{"formula": "AuCuIn", "sg": "I4mm", "case": "(100) surface, 8.5 Å film", "xc": "PBEsol", "work function φ [eV]": 4.34}
{"formula": "argutite (GeO2)", "case": "substitutional niobium impurity at the germanium site (Nb_{Ge}), sublattice concentration 1/16", "xc": "r2SCAN", "total magnetization of the cell [Bohr magnetons]": 1}
{"formula": "Nb2TiSnS4Se4", "sg": "C2/m", "xc": "LDA", "average DOS within approximately ±0.4 eV of the Fermi level [states/eV per atom]": 0.406, "mixing enthalpy with respect to P-3m1 NbSnS2Se2 and P-3m1 NbTiS2Se2 [meV per atom]": 31.12}
{"formula": "La4Ir3Cu", "sg": "Pmm2", "xc": "PBEsol", "average DOS within approximately ±0.4 eV of the Fermi level [states/eV per atom]": 0.555}
{"formula": "PbBiSbO6", "sg": "P312", "xc": "r2SCAN", "K0 [GPa]": 97}
{"formula": "Fe2B", "sg": "I4/mcm", "case": "Ru substituting for Fe, 1 in 16", "xc": "HSE06", "remark": "doubtful", "substitution energy [eV]": -0.36}
{"formula": "K2HgSeTe", "sg": "P21/m", "case": "(010) surface, 9.1 Å film", "xc": "PBEsol", "surface energy per unit area [J/m2]": 0.28}
{"formula": "Ti3PN", "sg": "Cmcm", "xc": "PBEsol", "remark": "without LO-TO splitting", "ω_max(Γ) [cm⁻¹]": 648}
{"formula": "PuIr2Si2", "sg": "P4/nmm", "case": "Ga substituting for Si (4-fold site), 25% Ga", "xc": "LDA", "remark": "not the ground state", "average DOS within approximately ±0.4 eV of the Fermi level [states/eV per atom]": 1.724, "spin polarization ratio near the Fermi energy [%]": 69.31, "total magnetization of the cell [Bohr magnetons]": 9.765, "largest on-site spin moment [Bohr magnetons]": 4.847}
{"formula": "chalcopyrite CuGaSe2", "sg": "I-42d", "case": "Ta substituting for Cu, 1 in 8", "xc": "r2SCAN+rVV10", "total magnetization of the cell [Bohr magnetons]": 0.074, "largest on-site spin moment [Bohr magnetons]": 0.063}
{"formula": "Ba3ScFe2O9", "sg": "P-3m1", "case": "neutral barium vacancy (V_{Ba}) (site 2 of 2), 30-atom simulation cell", "xc": "r2SCAN", "mean radial shift ⟨Δr⟩ of the defect's first neighbours (negative if inward) [Å]": 0.024, "max. displacement of host atoms [Å]": 0.179}
{"formula": "Ba2GaSnAs", "sg": "P21/m", "xc": "r2SCAN", "a-axis lattice constant [Å]": 7.996, "unit-cell edge length b [Å]": 4.637, "c-axis length [Å]": 10.22, "calculated density [g cm⁻³]": 4.943, "mean nearest-neighbour (NN) spacing [Å]": 2.778, "angle between the a and c axes of the conventional cell [deg]": 107.5}
{"formula": "AuI", "sg": "C2/m", "case": "sheet, 1 layer", "xc": "LDA", "ionisation energy [eV]": 4.96}
{"formula": "rutile-type IrO2", "case": "substitutional vanadium impurity at the iridium site, sublattice concentration 1/8", "xc": "r2SCAN+rVV10", "substitution energy [eV]": -5.05}
{"formula": "TiSnO4", "sg": "I41md", "xc": "evGW0@PBEsol", "computed energy band gap [eV]": 4.03}
{"formula": "(010) YTaN2O surface", "sg": "Pmc21", "case": "6.1 Å slab", "xc": "HISS+SOC", "remark": "doubtful: it includes the strain energy of another functional's geometry", "surface energy per unit area [J/m2]": 0.84}
{"formula": "cubic perovskite BaNbO3", "case": "substitutional zirconium impurity at the niobium site (Zr_{Nb}), sublattice concentration 1/8", "xc": "r2SCAN", "a-axis lattice constant [Å]": 4.113, "average distance from the dopant site to its 6 nearest neighbors [Å]": 2.091, "ΔV/V (per-atom volumes) [%]": 0.942}
{"formula": "(11-20) La3As2S surface", "sg": "P-3m1", "case": "12.8 Å slab", "xc": "optPBE-vdW", "remark": "doubtful", "average DOS within approximately ±0.2 eV of the Fermi level [states/eV per atom]": 0.479}
{"formula": "TlMnVCl6", "sg": "P312", "xc": "LDA", "average DOS within approximately ±0.4 eV of the Fermi level [states/eV per atom]": 0.462, "spin polarization ratio near the Fermi energy [%]": 100, "largest on-site spin moment [Bohr magnetons]": 4.405}
{"formula": "Y2GaTe", "sg": "R-3m", "case": "substitutional scandium impurity at the yttrium site (Sc_{Y}), sublattice concentration 1/14", "xc": "HSE06", "substitution energy [eV]": 0.45}
{"formula": "RbMgBiCl6", "sg": "P312", "case": "neutral lithium in an interstitial position (Li_{i}), 27-atom simulation cell", "xc": "PBEsol", "total magnetization of the cell [Bohr magnetons]": 1, "largest on-site spin moment [Bohr magnetons]": 0.316}
{"formula": "Ba3CaAg4Se2Te2F4", "sg": "I4mm", "xc": "SevenNet-l3i5 (machine-learned potential)", "isotropic shear modulus μ (Hill approximation) [GPa]": 14.64, "Young's modulus (Voigt–Reuss–Hill average) [GPa]": 39.37, "highest zone-center phonon frequency of the computed cell [cm⁻¹]": 296.5, "mixing enthalpy with respect to P4mm Ba2Ag2SeTeF2 and P4mm Ca2Ag2SeTeF2 [meV per atom]": 9.615, "VRH Poisson's ratio": 0.344, "longitudinal sound speed in the polycrystalline material [km s⁻¹]": 3.202}
{"formula": "(10-11) VMo6 surface", "sg": "R-3m", "case": "3.7 Å slab", "xc": "HSE06", "remark": "doubtful: it includes the strain energy of another functional's geometry", "surface energy per unit area [J/m2]": 3.30}
{"formula": "Ba2WO5", "sg": "Pnma", "case": "substitutional phosphorus impurity at the oxygen site (P_{O}) (site 3 of 4), sublattice concentration 1/20", "xc": "r2SCAN", "substitution energy [eV]": 6.67}
{"formula": "ScRhGaAl4", "sg": "P4/mmm", "case": "neutral gallium interstitial (Ga_{i}), 28-atom simulation cell", "xc": "r2SCAN", "max. displacement of host atoms [Å]": 2.168}
{"formula": "Ta2NbWS8", "sg": "P3m1", "case": "neutral sulfur vacancy (V_{S}) (site 8 of 8), 48-atom simulation cell", "xc": "BEEF-vdW", "remark": "doubtful: the cells may differ in a second way, such as a distortion that only some of them made, so their differences needn't come from the stated change", "average DOS within approximately ±0.4 eV of the Fermi level [states/eV per atom]": 0.531}
{"formula": "3R-InSe", "case": "substitutional tantalum impurity at the indium site (Ta_{In}) (site 2 of 2), sublattice concentration 1/14", "xc": "rev-vdW-DF2", "total magnetization of the cell [Bohr magnetons]": 2.001, "largest on-site spin moment [Bohr magnetons]": 1.037}
{"formula": "(11-20) Pb5Se2Te3 surface", "sg": "R-3m", "case": "6.7 Å slab", "xc": "r2SCAN", "EA [eV]": 4.24}
{"formula": "Ra2PdO3", "sg": "Immm", "xc": "PET-MAD-S 1.6 (machine-learned potential)", "min. optical phonon freq. at Γ (imag. as negative) [cm⁻¹]": 69.17}
{"formula": "(110) Sr3Au2Ga4 surface", "sg": "C2/m", "case": "8.3 Å slab", "xc": "PBEsol", "surface energy per unit area [J/m2]": 0.82}
{"formula": "CdMg3Zn2O6", "sg": "Cm", "xc": "LDA", "conduction-band effective mass [mₑ]": 0.24}
{"formula": "(11-20) NaBC surface", "sg": "P63/mmc", "case": "8.4 Å slab", "xc": "PBEsol", "EA [eV]": 1.91}